Computed values

According to PBEsol, H at the Σ7 (321)[-111] symmetric tilt grain boundary in fcc Ir (one solute atom per 0.83 nm²) (remark: the same calculation in r2SCAN missed its lab check) has a ΔE_seg for the lowest-energy segregation site, bulk Ir interstitial reference (negative = attractive) of -0.71 eV.